Compound & Symmetry & Method & Formation energy [eV/atom] \\
\hline
Ir4Mg4AlB & C2/m & hybrid DFT (HSE06) & -0.6 \\
Ga4CN2O & I-42m, No. 121 & DFT-PBEsol & -0.6 \\